DFT results

[r²SCAN] Tb2CrN4 in P2_1/m, #11: VB1–VB2 splitting = 0.43 eV
[r²SCAN] Ti2Ga3 in P4/m, #83: CIE 1976 lightness = 76, CIE a* = 2, yellowness (b*) = 0.00, metric chroma C*_ab = 2
[r²SCAN] LaY4S5 in Immm, #71: nearest-neighbour Y–S distance = 2.73 angstrom, nearest-neighbour La–S distance = 2.81 angstrom
[r²SCAN] Sc5Ni4Ge4Si2 in Immm, #71: imaginary part of the interband dielectric function at 0.5 eV = 42, imaginary part of the interband dielectric function at 0.75 eV = 28, imaginary part of the interband dielectric function at 1 eV = 25, imaginary part of the interband dielectric function at 1.25 eV = 23, imaginary part of the interband dielectric function at 1.5 eV = 22, imaginary part of the interband dielectric function at 2 eV = 21
[r²SCAN] La2NiRu2 in Immm, #71: average volume per atom = 21.0 Å^3/atom
[r²SCAN+U] Mn3O5 in P-1, #2: elastic constant C24 = 33.9 GPa, elastic constant C25 = 8.5 GPa, elastic constant C26 = -6.8 GPa, elastic constant C34 = 15.9 GPa, elastic constant C35 = 14.4 GPa, elastic constant C36 = -2.1 GPa
[r²SCAN] Sc5AlSn3 in P63/mcm: 3d-projected local density of states at the Fermi level per eV per scandium atom = 1.17, 3p-projected local density of states at the Fermi level per eV per aluminum atom = 0.65, 5s-projected local density of states at the Fermi level per eV per tin atom = 0.018, 5p-projected local density of states at the Fermi level per eV per tin atom = 0.23
[r²SCAN+rVV10] Os2OBr8 in C2/m: electron mass 12° off the a-axis = 2.3 m0, effective mass of electrons along the crystallographic b axis = 2.7 m0, electron effective mass at 12° from c* = 7.0 m0
[r²SCAN+rVV10] KUTaS6 in P312, #149: elastic constant C11 = 74.0 GPa, elastic constant C12 = 44.6 GPa, elastic constant C13 = 16.8 GPa, elastic constant C33 = 15.2 GPa, elastic constant C44 = 10.6 GPa, elastic constant C15 = 7.5 GPa
[r²SCAN] Sr4Mg3Ag in P4/mmm, #123: electric field gradient (EFG) V_zz at silver nuclei = -2.03 ×10²¹ V/m², Ag-site field-gradient asymmetry parameter = 0.00
[r²SCAN] La2AgAu3Zn4 in P-4m2: 5d orbital population per La atom (occupied states) = 2.4, occupied La 5d band center relative to the Fermi level = -2.37 eV, 4f orbital population per La atom (occupied states) = 0.2, occupied La 4f band center relative to the Fermi level = -1.78 eV, 4d orbital population per Ag atom (occupied states) = 9.8, occupied Ag 4d band center relative to the Fermi level = -5.04 eV
[r²SCAN] MgZrNiCu in F-43m, #216: ω_p = 4.89 eV, v_F,rms = 4.27 ×10⁵ m/s, figure of merit ρ_0λ = 9.33 ×10⁻¹⁶ Ω m²
[r²SCAN] Ta3Nb2V in C2/m, #12: nearest-neighbour Nb–V distance = 2.78 angstrom, nearest-neighbour Ta–V distance = 2.78 angstrom, minimum Ta–Ta interatomic distance = 2.83 angstrom, nearest-neighbour Ta–Nb distance = 2.84 angstrom
[r²SCAN] YMg14Zr in P-6m2: minimum Mg–Mg interatomic distance = 3.12 angstrom, nearest-neighbour Mg–Zr distance = 3.12 angstrom, nearest-neighbour Y–Mg distance = 3.22 angstrom
[r²SCAN] MgGa7 in Fm-3m: absorption cross section per unit volume of a small sphere in water from 400 to 700 nm = 2.4 μm²/μm³, absorption cross section per unit volume of a small sphere in water from 700 to 1350 nm = 0.56 μm²/μm³
[r²SCAN] Zr3Ag4 in I4/mmm, #139: relative change in magnetic moment per unit volumetric strain, (dM/M)/(dV/V) = 0.72, inverse volume compressibility = 117 GPa